Computed values

Calculations on intermetallic YRu in Pm-3m, cubic with r²SCAN yield a bulk elastic modulus of 119 GPa.

With r²SCAN, we obtain for intermetallic Sc4Cu2AuAl in R-3m, rhombohedral a distance between the nearest scandium and copper atoms of 2.72 Å, a distance between the nearest scandium and gold atoms of 2.84 Å and a distance between the nearest scandium and aluminum atoms of 2.89 Å.

Calculations on Bi(CO3)F in P-62m, hexagonal with r2SCAN shifted to the HSE06 gap + spin-orbit coupling yield a zero-frequency electronic refractive index of 2.05, an optical dielectric constant of 4.18, an index of refraction n for 589 nm light of 2.11, a Δn(λ → ∞) of 0.212, a birefringence (λ = 589 nm) of 0.249 and an Abbe value of 23.

Calculations on Ni(SO4)2 in C2/m with r2SCAN+U+rVV10 yield a distance to the convex hull of 189 meV per atom and a ρ_calc of 3.10 g/cc.

Calculations on strontium calcium yttrium telluride (Sr3CaY3Te8) in R-3m, rhombohedral with r2SCAN+rVV10 yield an avg. Bader charge (Sr) of 1.45 e, an avg. Bader charge (Ca) of 1.45 e, an avg. Bader charge (Y) of 1.83 e and an avg. Bader charge (Te) of -1.41 e.

With HSE, we obtain for Ca2TiO4 in Fddd a theoretical minimum direct band gap of 5.35 eV and a theoretical band-gap energy (incl. SOC) of 5.26 eV.

With r²SCAN, we obtain for AuAsOS in P2_1, monoclinic a C11 of 38.8 GPa, a C12 of 12.3 GPa, a C13 of 6.5 GPa, a C22 of 24.8 GPa, a C23 of 8.0 GPa and a C33 of 35.7 GPa.

Calculations on francium iron vanadium fluoride (FrFeVF6) in Imma, orthorhombic with HSE yield a maximum absolute local magnetic moment on Fe (atomic-sphere integration) of 3.45 Bohr magnetons and a maximum absolute local magnetic moment on V (atomic-sphere integration) of 1.53 Bohr magnetons.

With r²SCAN, we obtain for intermetallic CoPdGa2 in P4/mmm, tetragonal a C11 of 220 GPa, a C12 of 142 GPa, a C13 of 139 GPa, a C33 of 226 GPa, a C44 of 75.8 GPa and a C66 of 84.4 GPa.

With r2SCAN+rVV10, we obtain for GeTaTe4 in Cmc2_1, orthorhombic an EFG tensor eigenvalue Vzz for Ge of -10.7 ×10²¹ V/m², an asymmetry parameter of the electric field gradient at Ge of 0.47, an absolute value of the nuclear quadrupole coupling constant of germanium of 50.9 MHz, a highest ν_NQR(Ge) of 8.33 MHz, an EFG tensor eigenvalue Vzz for Ta of -8.66 ×10²¹ V/m² and an asymmetry parameter of the electric field gradient at Ta of 0.05.

Calculations on K2CaGeCl6 in R3, rhombohedral with HSE yield a theoretical energy gap of 4.83 eV.

Calculations on yttrium platinum tin phosphide (YPt7Sn2P2) in I4/mmm, tetragonal with r²SCAN yield a plasma frequency ωp of 4.07 eV, an rms electron group velocity at EF of 6.48 ×10⁵ m/s, a ρλ of 20.9 ×10⁻¹⁶ Ω m², a smallest intraband plasma frequency of 3.53 eV, a largest principal value of ωp of 4.31 eV and a ρλ product along the best axis of 18.3 ×10⁻¹⁶ Ω m².

Calculations on NiAs-type lanthanum monoiodide with r2SCAN+rVV10 yield a ⟨V_Bader⟩(La) of 29.5 Å3 and a ⟨V_Bader⟩(I) of 36.1 Å3.

With r2SCAN+rVV10, we obtain for Tl3Mn2USe6 in C2/m an avg. Bader charge (Tl) of 0.54 e, an avg. Bader charge (Mn) of 1.18 e, an avg. Bader charge (U) of 1.98 e and an avg. Bader charge (Se) of -1.00 e.

Calculations on sodium dysprosium holmium telluride (Na2DyHoTe4) in P2/m, monoclinic with r2SCAN+rVV10 yield a formation energy from the elements of -1.56 eV per atom.

With r²SCAN, we obtain for intermetallic U4RhGa12 in Im-3m, cubic a formation energy from the elements of -0.50 eV per atom.

With r²SCAN, we obtain for Rb3PrO3 in Imma (remark: 4f levels left out) a distance to the convex hull of 33 meV per atom and a ρ_calc of 4.45 g/cc.

Calculations on zinc tantalate in C2/m, monoclinic with r²SCAN yield a cohesive energy with SOC of 6.44 eV per atom.

Calculations on strontium calcium tin oxide (Sr2CaSnO) in P4/mmm, tetragonal with r2SCAN+rVV10 yield an absorptive part of the interband relative permittivity at 0.5 eV of 7.7, an absorptive part of the interband relative permittivity at 0.75 eV of 7.0, an absorptive part of the interband relative permittivity at 1 eV of 7.0, an absorptive part of the interband relative permittivity at 1.25 eV of 7.4, an absorptive part of the interband relative permittivity at 1.5 eV of 7.7 and an absorptive part of the interband relative permittivity at 2 eV of 8.5.

With r2SCAN+rVV10, we obtain for rubidium thallium niobium sulfide (Rb2TlNbS4) in I-4, tetragonal an effective mass of electrons of 1.40 mₑ.

With r2SCAN+rVV10, we obtain for Rb2Na3TlI6 in C2/m a number of 4p electrons per rubidium atom in filled states of 6.0, a VBM-referenced center of mass of the occupied Rb 4p partial DOS of -10.02 eV, a number of 6s electrons per thallium atom in filled states of 2.0, a VBM-referenced center of mass of the occupied Tl 6s partial DOS of -3.90 eV, a number of 6p electrons per thallium atom in filled states of 0.9 and a number of 5p electrons per iodine atom in filled states of 5.6.

Calculations on Hf4BCS2 in P2/m, monoclinic with r²SCAN yield an avg. Bader charge (Hf) of 1.83 e, an avg. Bader charge (B) of -2.23 e, an avg. Bader charge (C) of -2.26 e and an avg. Bader charge (S) of -1.42 e.

With r²SCAN, we obtain for La2YNi in Cmcm an yttrium site moment of 0.08 Bohr magnetons.

With r2SCAN+U+rVV10, we obtain for cesium iron bromide (Cs3FeBr5) in I4/mcm, tetragonal a magnetization of 0.14 T.